Calculated properties

## hydroxylated monoclinic HfO2(-111), with 2.3 terminal OH, 2.3 bridging OH and 2.3 H2O per nm², C atom (in C8H25N4Sn; bonded to 3 H and N; C-N 1.45 Å; one of 6 alike) of reacted Sn(NMe2)4 (turned into C8H25N4Sn (with H from the slab, on Hf and O)), coverage 0.76 per nm²
HSE06 ΔSCF on r2SCAN+rVV10 geometries results
remark: not checked against measurements; other products may be lower
C 1s CLS w.r.t. C coordinated to 3 H and 1 N in a free Sn(NMe2)4 molecule: -0.72 eV